Calculated properties

niobium-tin(110) [Pm-3n]/indium fluoride (10-14) [R-3c] by r2SCAN+rVV10 with HSE06 band edges (remark: this method failed a lab check: a barrier's change between two metals on one substrate) => n-type Schottky barrier 0.75 eV, p-type Schottky barrier 5.69 eV